Calculated properties

Ag1 Al6 Cu1 Ni2 [P3m1], Al_Ni⁰ center (site 1 of 2), 40-atom supercell by SCAN => density of states within about 0.4 eV of the Fermi level 0.243 states/eV per atom
AuCu4Zn4 [I4/mmm], In substituting for Zn, 1 in 12 by r2SCAN+SOC => density of states within about 0.4 eV of the Fermi level 0.264 states/eV per atom
Cd1 In4 Sn4 [Cm] by r²SCAN => density of states within about 0.4 eV of the Fermi level 0.474 states/eV per atom
Ag1 Ga3 Pd1 Rh1 Y3 [P6̄] by rVV10 => density of states within about 0.4 eV of the Fermi level 0.713 states/eV per atom
Ge3 Hf3 Ti2 Zr1 [Amm2] by r²SCAN => density of states within about 0.4 eV of the Fermi level 0.559 states/eV per atom, energy of mixing from HfTiGe and HfZrGe in the P-62m structure 13.22 meV/atom
CaLa2Si2 [P4/mbm] by SG4 => density of states within about 0.4 eV of the Fermi level 0.610 states/eV per atom
Ca2PdAl3 [P63/mmc] by PBEsol => density of states within about 0.4 eV of the Fermi level 0.441 states/eV per atom
Au4 In1 Sr1 [F4̄3m], K_Sr center, 25% K substitution by WC => density of states within about 0.4 eV of the Fermi level 0.504 states/eV per atom
Ta3W2 [I4/mmm], neutral Ta-on-W antisite, 25-atom cell by r²SCAN => density of states within about 0.4 eV of the Fermi level 0.917 states/eV per atom
Hf2 N1 Ta1 Ti1 [P4/mmm], V_Hf⁰ center, 40-atom supercell by r2SCAN+SOC => density of states within about 0.4 eV of the Fermi level 0.746 states/eV per atom
Ba1 P2 Rh1 Ru1 [I4̄m2] by PBEsol => density of states within about 0.4 eV of the Fermi level 0.400 states/eV per atom
majindeite (Mg₂Mo₃O₈), Ge_O center (next to 2 Mg and 2 Mo), 1/16 substitution by r²SCAN (remark: doubtful: the cell's symmetry or starting geometry may have kept it from a lower structure) => density of states within about 0.4 eV of the Fermi level 0.235 states/eV per atom
Al16 Pt7 Ti6 [Fm3̄m] by TM => density of states within about 0.4 eV of the Fermi level 0.336 states/eV per atom
double perovskite Cs₂NaYbCl₆, Ca_Na center, 1/4 substitution by r²SCAN => density of states within about 0.4 eV of the Fermi level 0.369 states/eV per atom
Al3 Ni2 Y1 [P6/mmm], V_Y⁰ center (18-fold site), 36-atom supercell by r2SCAN+SOC => density of states within about 0.4 eV of the Fermi level 0.434 states/eV per atom
As1 Bi2 P1 Sc4 [Imma] by LDA => density of states within about 0.4 eV of the Fermi level 0.264 states/eV per atom
Y7Co2Te2 [Imm2], S substituting for Te (8-fold site), 1 in 6 by HSE06 => density of states within about 0.4 eV of the Fermi level 0.619 states/eV per atom
Zn7Al [Fm-3m], neutral Al vacancy, 32-atom cell by r2SCAN+D3(BJ) (remark: doubtful) => density of states within about 0.4 eV of the Fermi level 0.311 states/eV per atom
Ge1 Si2 Ti5 [Ama2], Siᵢ⁰ center, 32-atom supercell by HSE06 => density of states within about 0.4 eV of the Fermi level 0.434 states/eV per atom
Ba3SrCa2Mg2 [Immm] by vdW-DF-cx => density of states within about 0.4 eV of the Fermi level 1.098 states/eV per atom
Al7 Au16 Ge1 [P4/mmm], pair in the far arrangement by LDA => density of states within about 0.4 eV of the Fermi level 0.251 states/eV per atom
Cr7 Se8 [C2/m] by r²SCAN => density of states within about 0.4 eV of the Fermi level 0.475 states/eV per atom, spin polarisation near the Fermi level 9.38 %, largest spin moment on one atom 3.510 μB
Zr3In2Al [P4/mmm] by r²SCAN => density of states within about 0.4 eV of the Fermi level 0.643 states/eV per atom, shear modulus (Hill average) 56.81 GPa, Young's modulus (Hill average) 144.0 GPa, elastic constant C11 172.4 GPa, elastic constant C12 65.50 GPa, elastic constant C13 74.08 GPa
Ca2 Ge4 Ni1 Pt3 [P4̄m2], V_Pt⁰ center (4-fold site), 30-atom supercell by HSEsol => density of states within about 0.4 eV of the Fermi level 0.381 states/eV per atom